According to ωB97M-V//r²SCAN+rVV10, the reaction Mo(PhEt)(PhEt·H)* + H2 → MoH(PhEt)(PhEt·H)* + H* (with that H on an atom that held the fragment) on methylated amorphous SiO2 (a model of SiOCH), with 2.8 Si-CH3 and 1.4 OH per nm², carrying the product of O-H* + Mo(PhEt)2 → O-Mo(PhEt)(PhEt·H)* (1.45 nm² cell) (remark: not checked against measurements; a lower path may exist; one patch of a glass that a learned potential made; the precursor's own reaction is doubtful; the slab may have a lower form) has an activation barrier (from the adsorbed state) of 1.39 eV and a transition-state energy (relative to the separated reactants) of 1.30 eV.
According to transition-state theory on optB88-vdW//r²SCAN+rVV10, the reaction Mo(cht)(CO)3 → Mo(cht)(CO)2* + CO* (and then CO leaves to the gas; Mo(cht)(CO)3 = tricarbonyl(cycloheptatriene)molybdenum) at a full inhibitor layer of pyridine (bound by pyridine → C5H4N* + ½ H2; 4.5 per nm²), less one molecule per cell, on pristine (100) surface of TiN (1.78 nm² cell, gas at 10 Pa) (remark: not checked against measurements; a spectator ligand has slipped on or left its metal; an unconfirmed saddle; with estimated vibrations) has a log10 of the reverse rate constant in s⁻¹ (250 °C) of 8.6 and a log10 of the reaction probability per collision (250 °C) of -17.8.
At the transition-state theory on HSE06-D3(BJ)//r²SCAN+rVV10 level, H2O adsorbed on a full inhibitor layer of trimethoxy(phenyl)silane (bound by SiPh(OMe)3 + H* → SiC8H11O2* + CH4O; 2.5 per nm²) on amorphous HfO2 with 6.7 OH per 100 Å² of surface (1.19 nm² cell, gas at 10 Pa) (remark: r2SCAN+rVV10 missed its lab check on layers' densities and losses; one patch of a glass that a learned potential made) shows a log10 of the equilibrium fractional coverage by the intact molecule, ignoring reactions (250 °C) of -6.8.
At the transition-state theory on optB88-vdW//r²SCAN+rVV10 level, the reaction Ru(C6H6)(chd) → C12H13Ru* + H* (by C-H scission; Ru(C6H6)(chd) = (benzene)(1,3-cyclohexadiene)ruthenium) at a full inhibitor layer of aniline (bound by aniline → C6H6N* + ½ H2; 5.4 per nm²), less one molecule per cell, on bare Cu(111) surface (1.48 nm² cell, gas at 10 Pa) (remark: not checked against measurements; a higher saddle may lie on the way; a surface atom is drawn up, over an unknown barrier; an unconfirmed saddle; with estimated vibrations) shows a log10 of the reverse rate constant in s⁻¹ (250 °C) of 8.9.
At the transition-state theory on rev-vdW-DF2//r²SCAN+rVV10 level, the reaction Hf(OtBu)4 → Hf(OtBu)3* + OtBu* (Hf(OtBu)4 = tetrakis(tert-butoxo)hafnium) at a full inhibitor layer of butanethiol (bound by BuSH → C4H9S* + ½ H2; 6.1 per nm²) on bare W(110) surface (1.48 nm² cell, gas at 10 Pa) (remark: not checked against measurements; a surface atom is drawn up, over an unknown barrier; from a constrained structure, not a true saddle; with estimated vibrations) shows a log10 of the rate constant of the reaction from the adsorbed state in s⁻¹ (250 °C) of -88.6.
At the rev-vdW-DF2//r²SCAN+rVV10 level, the reaction Hf(MeCp)2Me2 → Hf(MeCp)Me2* + MeCp* (Hf(MeCp)2Me2 = dimethylbis(methylcyclopentadienyl)hafnium) at a full inhibitor layer of aniline (bound by aniline → C6H6N* + ½ H2; 1.9 per nm²), less one molecule per cell, on bare Ru(0001) surface (1.57 nm² cell) (remark: not checked against measurements; other bonds change too) shows a reaction energy (from the separated reactants to the adsorbed products) of -1.95 eV.